Sn5Yb3 in Cmcm / DFT (r2SCAN) / shear modulus G 23 GPa / tensile modulus 60 GPa
cadmium tetraphosphide in P2_1/c / r2SCAN+rVV10 / shear modulus G 33 GPa / tensile modulus 86 GPa